DFT results

Within DFT (PBEsol), β-Sn3N4 in No. 176 is found to have a shear modulus (Hill average) of 31.35 GPa, a Young's modulus (Hill average) of 86.20 GPa, an elastic constant C11 of 142.9 GPa, an elastic constant C12 of 108.9 GPa, an elastic constant C13 of 71.46 GPa and an elastic constant C33 of 257.3 GPa. In experiments on Sn3N4 (γ, spinel, Fd-3m), the shear modulus is 64 GPa (nanoindentation).
Within PET-OMAD-S (machine-learned potential), CdAlGaTe4 in No. 82 is found to have a shear modulus (Hill average) of 16.93 GPa, a Young's modulus (Hill average) of 42.44 GPa, an elastic constant C11 of 41.38 GPa, an elastic constant C12 of 17.38 GPa, an elastic constant C13 of 24.05 GPa and an elastic constant C33 of 47.05 GPa.
Within PET-MAD-S 1.6 (machine-learned potential), ordered Mg0.5Hg0.5In2S4 in No. 216 is found to have a shear modulus (Hill average) of 24.71 GPa, a Young's modulus (Hill average) of 66.46 GPa, a highest zone-centre vibration of the computed cell of 362.9 cm⁻¹, an energy of mixing from HgIn2S4 and MgIn2S4 in the I41/amd structure of 0.427 meV/atom, a Poisson's ratio (Hill average) of 0.345 and a longitudinal speed of sound in a polycrystal of 4.627 km/s.
Within PET-MAD-S 1.6 (machine-learned potential), ordered Ga0.6Al0.4P0.6As0.4 in No. 8 is found to have a shear modulus (Hill average) of 44.89 GPa, a Young's modulus (Hill average) of 111.8 GPa, a Poisson's ratio (Hill average) of 0.245 and a Vickers hardness (empirical estimate) of 6.778 GPa.